Computed values

the RPA on formation and cohesion (on r²SCAN's orbitals) gives orthorhombic Ga2AlN3 (No. 44) a ΔEf^RPA of -0.95 eV atom⁻¹ and a cohesive energy in the random-phase approximation of 4.78 eV atom⁻¹. LAK gives tetragonal BeZnSi2P4 (No. 82) an atomic volume of 18.2 Å^3/atom. r²SCAN predicts that orthorhombic Bi2ZnO5 (No. 61) has an incompressibility of 107 GPa. r²SCAN gives orthorhombic V3Zn (No. 65) (remark: the magnetic order is undecided) a maximum magnetic moment on an individual atom of 0.56 Bohr magnetons, a magnetization of 0.00 T, an unsigned degree of spin polarisation at EF of 0.00 % and an E(lowest non-FM order) − E(FM) of -1 meV per magnetic atom. r²SCAN predicts that hexagonal Bi2Ta3S6 (No. 193) has a density of 7.68 g/cm3, a formation energy ΔEcp relative to the most competing phases of -38 meV atom⁻¹, an E_coh per atom of 5.22 eV atom⁻¹ and a total DOS at the Fermi energy of 0.30 per eV per atom. r²SCAN predicts that Fe13Zn3 (Amm2) has a maximum magnetic moment on an individual atom of 2.87 Bohr magnetons, a magnetization of 2.06 T, an unsigned degree of spin polarisation at EF of 50 % and an E(lowest non-FM order) − E(FM) of 87 meV per magnetic atom. r²SCAN gives monoclinic SiSeS (No. 14) a clamped-ion permittivity ε∞ computed with the r2SCAN functional of 4.37. G0W0 with the Bethe-Salpeter equation (from r²SCAN) gives LaSnF7 (P21/c) a theoretical optical band gap (G0W0-BSE) of 8.75 eV, a lowest direct excitonic transition energy from G₀W₀ and the Bethe–Salpeter equation of 8.75 eV and a theoretical electron–hole binding energy counted in the optical gap E_opt of 1.30 eV. r²SCAN+U predicts that Li2Fe5Si5O16 (P1) has an incompressibility of 59 GPa. r²SCAN+U predicts that rhombohedral NaMoO2 (No. 166) has a net spin moment of 0.00 μB/atom. DD-r²SCANH gives orthorhombic H2S (hydrogen sulphide) (No. 57) a DD-r²SCANH Eg(min. direct) − Eg(fundamental) of 0.06 eV. r²SCAN+rVV10 gives As2Se3 (C2/m) a ΔHf of -0.12 eV atom⁻¹. As measured, As2Se3 (phase not stated) has a formation enthalpy of -24.5 kcal/mol (298 K). r²SCAN predicts that the (111) surface of Mn2Al3 (P4132) has a workfunction of 4.31 eV. r²SCAN+U predicts that triclinic Er2Cu(SO4)2(TeO3)2 (No. 2) has a density of 5.68 g/cm3 and a formation energy ΔEcp relative to the most competing phases of -12 meV atom⁻¹. r²SCAN+rVV10 predicts that orthorhombic AlHS (No. 58) has a density of 1.95 g/cm3, a formation energy ΔEcp relative to the most competing phases of 41 meV atom⁻¹ and an E_coh per atom of 3.75 eV atom⁻¹. r²SCAN+rVV10 predicts that tetragonal AgIn2AsTe2 (No. 119) has a theoretical energy band gap of 0.12 eV.